When Gd<sub>2</sub>SiBr<sub>2</sub> (P-3m1, #164) is calculated with r2SCAN+rVV10, the electron density of states mass is 1.1 m_e, the effective density of conduction states at 300 K is 2.7e+19 per cm³, the distance to the next conduction band of its spin is 0.00 eV, the hole mass is 1.5 m_e, the hole density of states mass is 2.4 m_e and the effective density of valence states at 300 K is 9.5e+19 per cm³.
When NiZn<sub>2</sub> (Cmcm, #63) is calculated with DFT-r2SCAN, the colour CIELAB (L*) is 75, the colour CIELAB (a*) is 6, the colour CIELAB (b*) is 5 and the colour CIELAB (C*) is 7.
When ScAgAlSn (Pmmm, #47) is calculated with DFT-r2SCAN, the shear modulus is 47.3 GPa, the Young's modulus is 120 GPa, the Poisson ratio is 0.27, the density is 6.39 g/cm³, the hydrostatic bulk modulus is 85.9 GPa and the universal anisotropy index is 0.10.
We ran DFT-r2SCAN on Zr3Ru3Ge2B (P-62m) and found that its electrons per atom (filled shells, Zr 4d) is 3.0, its band centre from the Fermi level (filled shells, Zr 4d) is -2.99 eV, its electrons per atom (filled shells, Ru 4d) is 7.3, its band centre from the Fermi level (filled shells, Ru 4d) is -2.90 eV, its electrons per atom (filled shells, Ge 4s) is 1.3 and its band centre from the Fermi level (filled shells, Ge 4s) is -9.67 eV.